Calculated properties

GGA-PBE predicts that LiEu2CuGe2 in Imm2, #44 has a magnetic moment per atom of 0.00 Bohr magnetons per atom. r2SCAN+rVV10 gives Pb2(SeO4)F2 in C2/c a magnetic moment per atom of 0.00 Bohr magnetons per atom. HSEsol gives RbNa2Au3Bi2 in R-3m, #166 a magnetic moment per atom of 0.00 Bohr magnetons per atom. r2SCAN+rVV10 gives CsTcCl5 in C2/m a magnetic moment per atom of 0.00 Bohr magnetons per atom. r²SCAN gives NaNbSe2 in P63/mmc a magnetic moment per atom of 0.00 Bohr magnetons per atom. GGA-PBE predicts that Rh2Sb3 in P6_3/mmc, #194 has a magnetic moment per atom of 0.00 Bohr magnetons per atom. r²SCAN predicts that K2Mn3O4 in Fddd, #70 has a magnetic moment per atom of 0.56 Bohr magnetons per atom. r²SCAN gives Ta5Si4 in P6/mmm, #191 a magnetic moment per atom of 0.00 Bohr magnetons per atom. r²SCAN predicts that Cs2Os2O9 in P1, #1 has a magnetic moment per atom of 0.00 Bohr magnetons per atom. r²SCAN predicts that YbBeSi in P63/mmc has a magnetic moment per atom of 0.01 Bohr magnetons per atom. HSE gives K3Ni2F8 in Pmma, #51 a magnetic moment per atom of 0.00 Bohr magnetons per atom. r2SCANh predicts that NaSc2NbO6 in R3, #146 has a magnetic moment per atom of 0.00 Bohr magnetons per atom. r²SCAN gives CsCl-type LiHg in Pm-3m, #221 a magnetic moment per atom of 0.00 Bohr magnetons per atom. r2SCAN+rVV10 predicts that Pr2O2Te (praseodymium oxytelluride) in I4/mmm, #139 (remark: 4f moments left out) has a magnetic moment per atom of 0.00 Bohr magnetons per atom. r²SCAN predicts that Ba6Sr4O in P-4, #81 has a magnetic moment per atom of 0.00 Bohr magnetons per atom. GGA-PBE gives NbB4N4 in P3m1, #156 a magnetic moment per atom of 0.00 Bohr magnetons per atom.